Simulation summary

HSE06 predicts that the Al–B complex (Al_Si–B_Si) in elemental silicon (ground-state structure at each charge state q) has a defect relaxation volume for q = 0 of -10.5 Å^3, a strain derivative of the formation energy in charge state 0 under tensile biaxial strain in the (001) plane of 81 meV/%, a minimum ∂E_form/∂ε over orientations, uniaxial tension along [110] with lateral relaxation, charge state 0 of 0 meV/% and a strain derivative of the defect formation energy for uniaxial stress along [110] (tensile strain positive), charge state 0, maximum over defect orientations of 76 meV/%.